{"formula": "Ga3GeO6", "sg": "#206", "xc": "DFT-r2SCAN", "least plasma energy over polarisations [eV]": 2.11, "ratio of the second-greatest to the greatest of the three principal plasma energies": 1, "share of sunlight that a flat surface absorbs [%]": 78, "transmittance of daylight through a film 10 nm thick [%]": 77, "plasmonic quality −ε1/ε2 at 633 nm": 0.00, "reflectance at 633 nm [%]": 28}